## a-In–Ga–Zn–O with cation ratio In:Ga:Zn = 1:3:6, O atom (bonded to 4 Zn; 2.93 Å from the defect) at an O vacancy (charge 0; the missing O was bonded to 1 Ga and 2 Zn; nearest metals Zn at 1.6 Å, Ga at 1.6 Å, Zn at 2.2 Å, Zn at 2.6 Å and Ga at 3.3 Å)
HSE06 on r2SCAN geometries results
remark: such values missed their lab check; a learned potential made the glass
oxygen-17 quadrupolar coupling C_Q: 2.40 MHz

## Cu at the Σ5 (310)[001] symmetric tilt grain boundary in fcc Al, 0.99 solute atoms per nm²
PBEsol results
remark: the same calculation in r2SCAN missed its lab check
energy change on moving the solute from its most stable bulk Al site to the most stable segregation site (negative if bound): -0.50 eV

## *CCCHO → *CCCO + *H over Cu(111)
rev-vdW-DF2 results
remark: this method missed its lab check
forward activation barrier from the adsorbed reactant: 1.12 eV

## tetragonal (P42/nmc) ZrO2 co-doped with 3.12 at.% In and 3.12 at.% Nb (cation basis), fully relaxed Zr30InNbO64 supercell, one special quasi-random structure
HSE06 on r2SCAN+rVV10 geometries results
remark: not checked against measurements
energy of the highest filled state with respect to the polar Pca2_1 phase's, with the anions as the alignment reference: -0.17 eV
CBM position referenced to the CBM of the polar Pca21 phase, using anion alignment: 0.12 eV